Calculations on an O vacancy near the interface of amorphous Al2O3 on amorphous SiO2 (2.1 Å into the amorphous Al2O3 from interface 2, at a site bonded to 3 Al) with r2SCAN (remark: one site in one model; includes a wider rearrangement of the stack; not converged with the cell's size; a lower structure may be missing; the same calculation in HSE06 missed its lab check) yield an effective correlation energy U (charge +1) of -1.08 eV. With TASK, we obtain for V_N near the Si3N4/Si(001) interface (0.1 Å on the Si side of interface 1, site bonded to 3 Si atoms) (remark: one site in one model; the same calculation in HSE06 missed its lab check) an effective correlation energy U (charge 0) of 0.43 eV. With r2SCAN, we obtain for (O2)_i in amorphous In–Ga–Zn–O (In:Ga:Zn = 3:1:1) (site: beside a void, species at charge 0: triplet O2, metal bonds: In at 2.59 Å for one O, none for the other O) (remark: a learned potential made the glass; not checked against measurements, and a related check on crystals missed; one site in one model; includes a lasting rearrangement of the glass; in a larger cell the conduction band may take its electrons) an effective correlation energy U of 0.26 eV. Calculations on N vacancy close to the GaN(0001)/Al2O3 interface (0.9 Å deep in GaN from interface 2, the N-polar (000-1) face of GaN in contact with Al2O3, coordinated by 1 Al and 3 Ga) with HSE06 (remark: one site in one model; not converged with the cell's size; this method missed its lab check) yield an effective correlation energy U (charge +2) of -0.09 eV.